| Formula | Space group | Method | Elastic stiffness coefficient c33 [GPa] | Elastic stiffness coefficient c44 [GPa] | Poisson's ratio (Voigt–Reuss–Hill average) |
|---|---|---|---|---|---|
| GeGaBiSe | P3m1, no. 156 | r2SCAN+D3(BJ) | 30.40 | 12.73 | 0.261 |